Formula  System  Theory  Remark  Result
thermal ALD of TiAl on Al-terminated γ-TiAl(110) from Ti(N(CH3)2)2Cl2, then AlI3, then H2  doses: 10 Pa for 2 s then 100 Pa for 10 s then 100 Pa for 10 s, with 5 s purges  a mean-field microkinetic model on RPBE//rev-vdW-DF2 (worse than guessing on published processes)  this model missed its lab check; growth from the precursor alone may be false; the model has no sink for the precursor's carbon, so any that stays limits growth; saturation is unsure, as dense layers rebuild the surface; no growth of TiAl; that may be false, as this functional puts deposition too far uphill  net GPC (Al, 100 °C) 0.00 atoms/nm²; net GPC (Ti, 100 °C) 0.00 atoms/nm²; net GPC (Al, 200 °C) -0.026 atoms/nm²; net GPC (Ti, 200 °C) -0.027 atoms/nm²
thermal ALD of Al3Ta on Al-terminated Al3Ta(110) from Ta(CH3O)5, then Al(CH3)3, then H2  doses: 10 Pa for 2 s then 100 Pa for 10 s then 100 Pa for 10 s, with 5 s purges  a mean-field microkinetic model on RPBE//rev-vdW-DF2 (worse than guessing on published processes)  this model missed its lab check; the model has no sink for the precursor's carbon, so any that stays limits growth; saturation is unsure, as dense layers rebuild the surface; no growth of Al3Ta, with solid Al2O3 favoured; that may be false, as this functional puts deposition too far uphill; the co-reactant alone keeps depositing its own metal; not yet steady  net GPC (Al, 300 °C) 0.26 atoms/nm²; net GPC (Ta, 300 °C) 0.0067 atoms/nm²
thermal ALD of RuAl on Al-terminated RuAl(100) from RuCl4, then Al(CH3)3, then H2  doses: 10 Pa for 2 s then 100 Pa for 10 s then 100 Pa for 10 s, with 5 s purges  a mean-field microkinetic model on r2SCAN+rVV10//rev-vdW-DF2 (worse than guessing on published processes)  this model missed its lab check; growth from the precursor alone may be false; the precursor may be bound too weakly, as this method favours another spin; saturation is unsure, as dense layers rebuild the surface; the cycles deposit an excess of the co-reactant's metal, off the film's composition; the amount may depend on the film's assumed reach; the co-reactant alone keeps depositing its own metal; the outcome rests on a by-product's vapour pressure, which is very unsure  net GPC (Al, 400 °C) 70 atoms/nm²; net GPC (Ru, 400 °C) 8.5 atoms/nm²
thermal ALD of Al3Sc on Al/Sc-terminated Al3Sc(111) from Sc(N(CH3)2)3, then Al(CH3)2Cl, then H2  doses: 10 Pa for 2 s then 100 Pa for 10 s then 100 Pa for 10 s, with 5 s purges  a mean-field microkinetic model on RPBE//rev-vdW-DF2 (worse than guessing on published processes)  this model missed its lab check; growth from the precursor alone may be false; the model has no sink for the precursor's carbon, so any that stays limits growth; saturation is unsure, as dense layers rebuild the surface; no growth of Al3Sc, with solid C favoured; that may be false, as this functional puts deposition too far uphill; not yet steady  net GPC (Al, 100 °C) -0.056 atoms/nm²; net GPC (Sc, 100 °C) -0.018 atoms/nm²
thermal ALD of Al3Ti on Al-terminated Al3Ti(110) from TiCl4, then AlI3, then H2  doses: 10 Pa for 2 s then 100 Pa for 10 s then 100 Pa for 10 s, with 5 s purges  a mean-field microkinetic model on RPBE//rev-vdW-DF2 (worse than guessing on published processes)  this model missed its lab check; etching; that may be false, as this functional puts deposition too far uphill; the amount may depend on the film's assumed reach  net GPC (Al, 200 °C) -10 atoms/nm²; net GPC (Ti, 200 °C) -3.3 atoms/nm²; net GPC (Al, 300 °C) -11 atoms/nm²; net GPC (Ti, 300 °C) -3.8 atoms/nm²; net GPC (Al, 400 °C) -11 atoms/nm²; net GPC (Ti, 400 °C) -3.8 atoms/nm²
RhAl film grown by thermal ALD from successive RhCl3, Al(CH3)2Cl and H2 exposures, in that order, on Al/Rh-terminated RhAl(110)  doses: 10 Pa for 2 s then 100 Pa for 10 s then 100 Pa for 10 s, with 5 s purges  a mean-field microkinetic model on r2SCAN+rVV10//rev-vdW-DF2 (worse than guessing on published processes)  this model missed its lab check; growth from the precursor alone may be false; saturation is unsure, as dense layers rebuild the surface; self-limited growth  net GPC (Al, 200 °C) 6.6 atoms/nm²; net GPC (Rh, 200 °C) 6.6 atoms/nm²
thermal ALD of CuAl2 on Al-terminated θ-CuAl2(001) from Cu(hfac)2, then Al(N(CH3)2)3, then H2  doses: 10 Pa for 2 s then 100 Pa for 10 s then 100 Pa for 10 s, with 5 s purges, hfac: hexafluoroacetylacetonate  a mean-field microkinetic model on r2SCAN+rVV10//rev-vdW-DF2 (worse than guessing on published processes)  this model missed its lab check; the precursor already loosens a ligand as it lands; the model has no sink for the precursor's carbon, so any that stays limits growth; saturation is unsure, as dense layers rebuild the surface; no growth of CuAl2, with solid C favoured; that may be false, as this functional puts deposition too far uphill; the co-reactant alone keeps depositing its own metal  net GPC (Al, 200 °C) 0.00 atoms/nm²; net GPC (Cu, 200 °C) 0.00 atoms/nm²
ABC-type thermal IrAl ALD on Al/Ir-terminated IrAl(110) (A = IrH(PF3)4, B = Al(N(CH3)2)3, C = H2)  doses: 10 Pa for 2 s then 100 Pa for 10 s then 100 Pa for 10 s, with 5 s purges  a mean-field microkinetic model on r2SCAN+rVV10//rev-vdW-DF2 (worse than guessing on published processes)  this model missed its lab check; growth from the precursor alone may be false; no growth of IrAl, with solid AlN favoured; that may be false, as this functional puts deposition too far uphill; not yet steady  net GPC (Al, 100 °C) 0.00 atoms/nm²; net GPC (Ir, 100 °C) 0.00 atoms/nm²
thermal ALD of CoAl on Al/Co-terminated CoAl(110) from Co(Me-amd)2, then Al(N(CH3)2)3, then H2  doses: 10 Pa for 2 s then 100 Pa for 10 s then 100 Pa for 10 s, with 5 s purges, Me-amd: N,N'-dimethylacetamidinate  a mean-field microkinetic model on rev-vdW-DF2 (worse than guessing on published processes)  this model missed its lab check; the model has no sink for the precursor's carbon, so any that stays limits growth; growth, off the film's composition; the amount may depend on the film's assumed reach; the co-reactant alone keeps depositing its own metal  net GPC (Al, 400 °C) 10 atoms/nm²; net GPC (Co, 400 °C) 6.1 atoms/nm²